First-principles data

Within r²SCAN+rVV10, Nb substituting for Mg (Nb_Mg) in Mg₃CdTe₄ (P4̄3m) (an ordered alloy) is found to have a nearest-neighbour Nb–Te distance, charge state 0 of 2.83 angstrom and a distance of the Nb atom from the lattice site, charge 0 of 0.15 angstrom.